{"compound": "Mn3Hg2S2Te3", "space_group": "R3m", "method": "PET-OMat-S (machine-learned potential)", "remark": "not the ground state; without LO-TO splitting", "maximum zone-center phonon frequency (no LO-TO splitting) [cm⁻¹]": 285}
{"compound": "W2InCsO8", "space_group": "P-3m1", "system": "-3% equibiaxial strain in (10-10)", "method": "WC", "elastic strain energy [meV atom⁻¹]": 5.497, "average in-plane normal stress (+ tensile, − compressive) [GPa]": -1.498}
{"compound": "AuNiAg4", "space_group": "P4/mmm", "system": "lattice fixed to that of Rh4NiAu", "method": "r2SCAN+rVV10", "mean density of states in a window of roughly ±0.2 eV centred on EF [states/eV per atom]": 0.358}
{"compound": "BaSr4S5", "space_group": "I4/mmm", "method": "r2SCAN meta-GGA", "calculated minimum direct energy gap [eV]": 2.775}
{"compound": "Nb2AgLiO6", "space_group": "R3", "method": "r2SCAN meta-GGA", "enthalpy of formation [eV/atom]": -2.42}
{"compound": "Au2MgCa", "space_group": "P4/mmm", "system": "shear strain of +3.6% between the [100] and [001] directions", "method": "r2SCAN meta-GGA", "mean density of states in a window of roughly ±0.2 eV centred on EF [states/eV per atom]": 0.377, "mean magnitude of the group velocity on the Fermi surface [10⁵ m/s]": 8.678, "elastic strain energy [meV atom⁻¹]": 2.097, "shear stress σs [GPa]": 0.964}
{"compound": "ZnGa2SeSTe2", "space_group": "P1", "system": "-2% biaxial strain in the (100) plane", "method": "DFT-LDA", "mean atomic volume [Å^3/atom]": 24.6}
{"compound": "CdPbSSe", "space_group": "P3m1", "method": "r2SCAN meta-GGA", "enthalpy of formation [eV/atom]": -0.70}
{"compound": "GaPtSrBa", "space_group": "R3m", "system": "pressure: 2 GPa", "method": "DFT-LDA", "mean density of states in a window of roughly ±0.2 eV centred on EF [states/eV per atom]": 0.910, "mean magnitude of the group velocity on the Fermi surface [10⁵ m/s]": 3.014}
{"compound": "BaAg2SiSe4", "space_group": "I-42m", "method": "HSE06 hybrid DFT", "lattice parameter a [Å]": 7.099, "lattice constant c [Å]": 8.417, "calculated density [g cm⁻³]": 5.457, "average nearest-neighbor distance ⟨dNN⟩ [Å]": 2.525, "⟨dNN⟩ for Se [Å]": 2.274, "experiment": "a = 7.066, c = 8.233 Å (tetragonal), density = 5.631 g/cm³ (tetragonal, calculated from X-ray cell)"}
{"compound": "ZnSe", "space_group": "P3m1", "system": "+3% biaxial strain in the (0001) plane", "method": "r2SCAN meta-GGA", "elastic strain energy [meV atom⁻¹]": 16.22, "average in-plane normal stress (+ tensile, − compressive) [GPa]": 3.642}
{"compound": "CsRbSbF5", "space_group": "Amm2", "system": "-0.8% biaxial strain in the (100) plane", "method": "r2SCAN meta-GGA", "mean atomic volume [Å^3/atom]": 20.0}